Simulation summary

Al(iPr-amd)Cl2 adsorbed on Al/Cu-terminated η2-CuAl(001) (axes b < c < a), iPr-amd: N,N'-diisopropylacetamidinate by detailed balance with unit sticking on rev-vdW-DF2 (remark: this method missed its lab check on binding energies) -> log10 of the desorption rate constant in s⁻¹ (200 °C) 2.0, log10 of the desorption rate constant in s⁻¹ (300 °C) 5.0, log10 of the desorption rate constant in s⁻¹ (400 °C) 7.1
Al(N(CH3)2)2(EtCp) adsorbed on Al-terminated NiAl(100) by detailed balance with unit sticking on r²SCAN+rVV10//rev-vdW-DF2 (remark: the same calculation in rev-vdW-DF2 missed its lab check on binding energies; an adsorbate's ring lies on the surface, and has nearly left its metal; some starts fell apart, so it may be short-lived) -> log10 of the desorption rate constant in s⁻¹ (200 °C) -24.7, log10 of the desorption rate constant in s⁻¹ (300 °C) -16.4, log10 of the desorption rate constant in s⁻¹ (400 °C) -10.6
AlH₂(Me-amd) adsorbed on Al/Ru-terminated RuAl(110), Me-amd: N,N'-dimethylacetamidinate by detailed balance with unit sticking on RPBE//rev-vdW-DF2 (remark: the same calculation in rev-vdW-DF2 missed its lab check on binding energies) -> log10 of the desorption rate constant in s⁻¹ (200 °C) -14.7, log10 of the desorption rate constant in s⁻¹ (300 °C) -9.2, log10 of the desorption rate constant in s⁻¹ (400 °C) -5.4
CO adsorbed on Si-terminated ZrSi2(021) (axes c < a < b) by detailed balance with unit sticking on rev-vdW-DF2 (remark: this method missed its lab check on binding energies) -> log10 of the desorption rate constant in s⁻¹ (200 °C) 4.3, log10 of the desorption rate constant in s⁻¹ (300 °C) 6.2, log10 of the desorption rate constant in s⁻¹ (400 °C) 7.6
CH3C(CH2)OH adsorbed on Ir(100) by detailed balance with unit sticking on optB88-vdW//rev-vdW-DF2 (remark: the same calculation in rev-vdW-DF2 missed its lab check on binding energies) -> log10 of the desorption rate constant in s⁻¹ (200 °C) -0.3, log10 of the desorption rate constant in s⁻¹ (300 °C) 2.9, log10 of the desorption rate constant in s⁻¹ (400 °C) 5.1
Al(N(CH₃)₂)2Br/Al-terminated D0₂₃-ZrAl₃(110) by detailed balance with unit sticking on optB88-vdW//rev-vdW-DF2 (remark: the same calculation in rev-vdW-DF2 missed its lab check on binding energies) -> log10 of the desorption rate constant in s⁻¹ (200 °C) -11.8, log10 of the desorption rate constant in s⁻¹ (300 °C) -6.3, log10 of the desorption rate constant in s⁻¹ (400 °C) -2.5
Si-terminated Mo₅Si₃(110) slab with adsorbed cyclo[CH(SiH₃)CHCHCHCH] by detailed balance with unit sticking on rev-vdW-DF2 (remark: this method missed its lab check on binding energies; some starts fell apart, so it may be short-lived) -> log10 of the desorption rate constant in s⁻¹ (200 °C) 0.7, log10 of the desorption rate constant in s⁻¹ (300 °C) 4.0, log10 of the desorption rate constant in s⁻¹ (400 °C) 6.3
CF₂CCHCCF on the θ-CuAl₂(101) surface terminated by Al and Cu by detailed balance with unit sticking on r²SCAN+rVV10//rev-vdW-DF2 (remark: the same calculation in rev-vdW-DF2 missed its lab check on binding energies) -> log10 of the desorption rate constant in s⁻¹ (200 °C) -23.9, log10 of the desorption rate constant in s⁻¹ (300 °C) -16.2, log10 of the desorption rate constant in s⁻¹ (400 °C) -10.8
TiCl₄(ads) on Ti₅Si₃(0001) with Si/Ti termination by detailed balance with unit sticking on rev-vdW-DF2 (remark: this method missed its lab check on binding energies; the program warned about an electronic state) -> log10 of the desorption rate constant in s⁻¹ (200 °C) -11.5, log10 of the desorption rate constant in s⁻¹ (300 °C) -6.6, log10 of the desorption rate constant in s⁻¹ (400 °C) -3.2
Al(C₂H₅)₂Cl adspecies on the Al termination of Ni₂Al₃(10-11) by detailed balance with unit sticking on optB88-vdW//rev-vdW-DF2 (remark: the same calculation in rev-vdW-DF2 missed its lab check on binding energies) -> log10 of the desorption rate constant in s⁻¹ (200 °C) -3.1, log10 of the desorption rate constant in s⁻¹ (300 °C) 0.4, log10 of the desorption rate constant in s⁻¹ (400 °C) 2.8
SiCl2I2 adsorbed on Ni/Si-terminated NiSi(010) (axes b < a < c) by detailed balance with unit sticking on r²SCAN+rVV10//rev-vdW-DF2 (remark: the same calculation in rev-vdW-DF2 missed its lab check on binding energies) -> log10 of the desorption rate constant in s⁻¹ (200 °C) 7.8, log10 of the desorption rate constant in s⁻¹ (300 °C) 9.3, log10 of the desorption rate constant in s⁻¹ (400 °C) 10.3
CH3NH2 adsorbed on Pt(111) by detailed balance with unit sticking on optB88-vdW//rev-vdW-DF2 (remark: the same calculation in rev-vdW-DF2 missed its lab check on binding energies) -> log10 of the desorption rate constant in s⁻¹ (200 °C) 2.5, log10 of the desorption rate constant in s⁻¹ (300 °C) 4.9, log10 of the desorption rate constant in s⁻¹ (400 °C) 6.6